Within PBE0-D3(BJ) on r2SCAN+rVV10 geometries, the reaction Sr-O + HCl → Sr-Cl + H-O of one molecule with one Sr-O bond in SrTiO3 in the amorphous state (at one 2.44 Å Sr–O bond chosen for a low-energy product, with the attacked Sr bonded to 7 O and the leaving O bonded to 1 Ti and 3 Sr at 100°, 105° and 111° to the bond) (remark: a learned potential made the glass) is found to have a computed gap of the cell at Γ (before the molecule comes) of 5.25 eV.